Simulation summary

Q: What does LAK on r²SCAN geometries give for an O atom (bonded to 3 Ga; 3.22 Å from the defect) at an O vacancy (charge +2; the missing O was bonded to 1 In, 2 Ga and 1 Zn; nearest metals Ga at 2.4 Å, Zn at 2.5 Å, In at 2.5 Å, Ga at 2.8 Å and Ga at 3.6 Å) in amorphous In-Ga-Zn oxide (In:Ga:Zn = 1:2:1) (remark: such values missed their lab check; a learned potential made the glass)?
A: The nuclear quadrupole coupling constant C_Q of ¹⁷O is 3.15 MHz.

Task: estimate the HSE06 on r²SCAN geometries result for an O atom (bonded to 2 In and 1 Ga; 2.80 Å from the defect) at an O vacancy (charge +2; the missing O was bonded to 4 In; nearest metals In at 2.3 Å, In at 2.3 Å, In at 2.5 Å, In at 2.6 Å and Ga at 3.7 Å) in amorphous In-Ga-Zn oxide (In:Ga:Zn = 4:1:1) (remark: such values missed their lab check; a learned potential made the glass).
Answer: nuclear quadrupole coupling constant C_Q of ¹⁷O 5.20 MHz

Q: What does r²SCAN give for an O atom (bonded to 2 In and 2 Zn at 2.01 to 2.23 Å) (the lower in coupling of 2 such) in amorphous In-Ga-Zn-O (In:Ga:Zn = 2:1:3) (undefected host, quenched structure no. 2) (remark: such values missed their lab check; a learned potential made the glass)?
A: The nuclear quadrupole coupling constant C_Q of ¹⁷O is 2.69 MHz and the EFG tensor asymmetry is 0.52.

Q: What does HSE06 on r²SCAN geometries give for an O atom (bonded to 1 In, 1 Ga and 2 Zn; to 1 Ga and 3 Zn without the defect; 3.07 Å from the defect) at an O vacancy holding two H (charge 0; as two H on metals; the missing O was bonded to 2 In and 2 Zn; nearest metals Zn at 2.1 Å, Zn at 2.2 Å, In at 2.2 Å, In at 2.5 Å and Zn at 3.5 Å) in amorphous In-Ga-Zn oxide (In:Ga:Zn = 1:1:2) (remark: such values missed their lab check; a learned potential made the glass)?
A: The nuclear quadrupole coupling constant C_Q of ¹⁷O is -2.63 MHz.

Q: What does r²SCAN give for an O atom (bonded to 3 Ga at 1.84 to 2.07 Å) in amorphous In-Ga oxide (In:Ga = 1:2) (defect-free, quenched sample 1) (remark: such values missed their lab check; a learned potential made the glass)?
A: The nuclear quadrupole coupling constant C_Q of ¹⁷O is -5.77 MHz and the EFG tensor asymmetry is 0.82.

Q: What does LAK on r²SCAN geometries give for an O atom (bonded to 1 In and 3 Zn; 3.20 Å from the defect) at interstitial H (charge -1; as H on metal; nearest metals Zn at 1.6 Å, Zn at 1.7 Å, Zn at 2.4 Å, Zn at 2.6 Å and Zn at 3.1 Å) in amorphous ternary oxide containing indium and zinc in a mole ratio of 1 to 5 (remark: such values missed their lab check; a learned potential made the glass; usually not the lowest form at this charge)?
A: The nuclear quadrupole coupling constant C_Q of ¹⁷O is -2.19 MHz.

Q: What does LAK on r²SCAN geometries give for an O atom (bonded to 1 In and 2 Ga; 2.82 Å from the defect) at interstitial H (charge +1; as a hydroxyl; nearest metals In at 2.7 Å, In at 2.8 Å, In at 2.9 Å, In at 2.9 Å and In at 3.0 Å) in amorphous In-Ga-Zn-O (In:Ga:Zn = 2:3:1) (remark: such values missed their lab check; a learned potential made the glass)?
A: The nuclear quadrupole coupling constant C_Q of ¹⁷O is 4.97 MHz.

Task: estimate the HSE06 on r²SCAN geometries result for an O atom (bonded to 1 In and 3 Zn at 1.89 to 2.47 Å) in a-InGaZnO₄ model prepared by cooling at 3 K/ps (undefected host, quenched structure no. 3) (remark: such values missed their lab check; a learned potential made the glass).
Answer: nuclear quadrupole coupling constant C_Q of ¹⁷O 2.65 MHz